DFT results

## Be atom dissolved interstitially in amorphous Ru50Zr50, inserted into the largest voids, then relaxed, average over sites
r²SCAN results
remark: a learned potential made the glass
magnetic moment of Be (at the easiest hop's saddle): 0 μB
distance from Be to its nearest atom (at the easiest hop's saddle): 2.20 Å

## hexagonal V2AlC (P63/mmc), Be_i diffusion
r²SCAN results
magnetic moment of Be (in the lowest state): 0 μB
relaxation volume (in the lowest state): 6.4 Å³
shortest Be-Al distance (in the lowest state): 2.10 Å
shortest Be-V distance (in the lowest state): 2.65 Å